{"formula": "Ga3Sc5", "sg": "P6_3/mcm, #193", "xc": "r²SCAN", "interband ε2 averaged over 800–2500 nm": 33}
{"formula": "AuCuNbTi", "sg": "P4mm, #99", "xc": "r²SCAN", "interband ε2 averaged over 800–2500 nm": 28}
{"formula": "CuLaCaGe3", "sg": "Fmmm, #69", "xc": "r²SCAN", "interband ε2 averaged over 800–2500 nm": 17}
{"formula": "Ag4Ca2SrBa", "sg": "R-3m, #166", "xc": "r²SCAN", "interband ε2 averaged over 800–2500 nm": 15}
{"formula": "CaNi6Sn6", "sg": "Immm", "xc": "r²SCAN", "interband ε2 averaged over 800–2500 nm": 33}
{"formula": "Au4ZnGa", "sg": "Cmc21", "xc": "r²SCAN", "interband ε2 averaged over 800–2500 nm": 62}
{"formula": "Y4AsS3", "sg": "Pm-3m, #221", "xc": "r²SCAN", "interband ε2 averaged over 800–2500 nm": 4.3}
{"formula": "Zr3Hf3Sc", "sg": "P6_3/m, #176", "xc": "r²SCAN", "interband ε2 averaged over 800–2500 nm": 40}